DFT results

Formula	System	Functional	Remark	Result
hydroxylated (-111) surface of monoclinic HfO2 with 2.3 terminal and 2.3 bridging OH groups per nm²	surface Hf atom (bonded to 6 O, and to N of the adsorbate; 1.8 Å below the adsorbate-free surface's top heavy atom) beside intact adsorbed N2H4, surface coverage 0.76 nm⁻²	PBEsol ΔSCF on r2SCAN+rVV10 geometries	its lab check passed, but had no case like this; its calibration, in a metal, may not carry over; less sure for a transition metal in a compound	Hf 4f7/2 BE (vs. E_vac of the adsorbate-free surface, one-point calibration to experiment) 21.03 eV
(0001) surface of β-Si3N4 with NH2 and NH coverages of 6.0 and 6.0 nm⁻²	Hf atom (in C4H15HfN4; bonded to 3 N, and to 2 N of the surface) of the adsorbed product of the step N-Hf(NMe2)3* + N2H4 → N-Hf(NMe2)2(NHNH2)* + HNMe2 (earlier: Hf(NMe2)4 binds at N-H and loses NMe2 as HNMe2), surface coverage 0.67 nm⁻²	HSE06 ΔSCF on r2SCAN+rVV10 geometries	its lab check passed, but had no case like this; its calibration, in a metal, may not carry over; the product may have lower forms; less sure for a transition metal in a compound	Hf 4f7/2 BE (vs. E_vac of the adsorbate-free surface, one-point calibration to experiment) 19.04 eV
dried a-SiO2 with strained, exposed Si atoms and 1.4 free OH groups per nm²	Hf atom (in Cl3Hf; bonded to 3 Cl, and to O of the surface) of reacted HfCl4 (split into Cl3Hf (on O) and Cl (on Si)), surface coverage 0.69 nm⁻²	r2SCAN ΔSCF on r2SCAN+rVV10 geometries	its lab check passed, but had no case like this; one small patch, and a learned potential made the glass; the surface is metastable, as it has a lower form; its calibration, in a metal, may not carry over; other products may be lower; less sure for a transition metal in a compound	Hf 4f7/2 BE (vs. E_vac of the adsorbate-free surface, one-point calibration to experiment) 23.38 eV
clean Cu(111)	Hf atom (bonded to 2 Cl and 10 C) of intact adsorbed HfCp2Cl2, surface coverage 1.14 nm⁻²	r2SCAN ΔSCF on r2SCAN+rVV10 geometries	its lab check passed, but had no case like this; its calibration, in a metal, may not carry over; a charge-transfer final state, so the main line may lie higher; less sure for a transition metal in a compound	Hf 4f7/2 core-level binding energy (CLBE, Fermi-level reference, aligned to one measured peak) 16.35 eV
Si(100)-(2×1), with one OH and one H on each dimer, and every OH on the same side of the row	Hf atom (bonded to 4 Br, and to O of the surface) of intact adsorbed HfBr4, coverage 0.85 per nm²	r2SCAN ΔSCF on r2SCAN+rVV10 geometries	its lab check passed, but had no case like this; its calibration, in a metal, may not carry over; less sure, as electrons probably drifted into a level that the hole pulls down; less sure for a transition metal in a compound	Hf 4f7/2 BE (vs. E_vac of the adsorbate-free surface, one-point calibration to experiment) 21.83 eV
AlN(10-10), with one OH on each top Al and one H on each top N	Hf atom (bonded to 4 Cl, and to 2 O of the surface) of intact adsorbed HfCl4, coverage 1.08 per nm²	r2SCAN ΔSCF on r2SCAN+rVV10 geometries	its lab check passed, but had no case like this; the surface is metastable, as it has a lower form; its calibration, in a metal, may not carry over; less sure for a transition metal in a compound	Hf 4f7/2 BE (vs. E_vac of the adsorbate-free surface, one-point calibration to experiment) 21.95 eV